clean (111) surface of iridium, inhibitor layer of butanethiol (bound by BuSH → C4H9S* + ½ H2), 1.59 nm² cell, 0.6 molecules per nm² by r²SCAN+rVV10 => electronic work function (eWF) 4.74 eV
bare Ru(0001), inhibitor layer of (dimethylamino)dimethyl(octyl)silane (bound by SiMe2(nOct)(NMe2) → SiC12H28N* + ½ H2), 1.57 nm² cell, 0.6 molecules per nm² by r²SCAN+rVV10 => electronic work function (eWF) 3.90 eV
bare TaN(100), cubic phase, distorted, full inhibitor layer of trimethoxy(propyl)silane (bound by Si(nPr)(OMe)3 → SiC6H15O3* + ½ H2), 1.54 nm² cell, 1.3 molecules per nm² by r²SCAN+rVV10 (remark: its electronic state is in doubt) => electronic work function (eWF) 2.46 eV
O-terminated TiN(111) with 1 ML O on the sites of the next N layer and H on 1/3 of the O atoms, full inhibitor layer of 3-hexyne (bound by hexyne + H* → C6H11*), 1.62 nm² cell, 3.1 molecules per nm² by r²SCAN+rVV10 => electronic work function (eWF) 3.50 eV
clean (110) surface of tungsten, inhibitor layer of benzenethiol (bound by PhSH → C6H5S* + ½ H2), 1.48 nm² cell, 0.7 molecules per nm² by r²SCAN+rVV10 => electronic work function (eWF) 4.34 eV
clean (110) surface of molybdenum, full inhibitor layer of (dimethylamino)dimethyl(3,3,3-trifluoropropyl)silane (bound by SiMe2(C2H4CF3)(NMe2) → SiC7H15NF3* + ½ H2), 1.54 nm² cell, 2.0 molecules per nm² by r²SCAN+rVV10 => electronic work function (eWF) 3.88 eV